Computed values

## Sc2IrPdGa4 (Amm2, orthorhombic)
DFT (r2SCAN) results
field gradient Vzz (Pd): 5.94 ×10²¹ V/m²
field gradient's asymmetry (Pd): 0.08
quadrupole coupling size (Pd): 94.7 MHz
highest NQR line (Pd): 28.4 MHz

## CoCrN2 (R3m, rhombohedral)
DFT (r2SCAN) results
field gradient Vzz (Co): -0.69 ×10²¹ V/m²
field gradient's asymmetry (Co): 0.00
quadrupole coupling size (Co): 7.02 MHz
highest NQR line (Co): 1.51 MHz
field gradient Vzz (Cr): -0.86 ×10²¹ V/m²
field gradient's asymmetry (Cr): 0.00

## RbCeAuSe3 (Cmcm, orthorhombic)
r2SCAN+rVV10 results
field gradient Vzz (Rb): 1.52 ×10²¹ V/m²
field gradient's asymmetry (Rb): 0.75
quadrupole coupling size (Rb): 4.90 MHz
highest NQR line (Rb): 2.66 MHz

## TlSrFe2Br8 (P1)
r2SCAN+U+rVV10 results
field gradient Vzz (Tl): 6.78 ×10²¹ V/m²
field gradient's asymmetry (Tl): 0.84
field gradient Vzz (Sr): -2.64 ×10²¹ V/m²
field gradient's asymmetry (Sr): 0.82
quadrupole coupling size (Sr): 19.5 MHz
highest NQR line (Sr): 3.06 MHz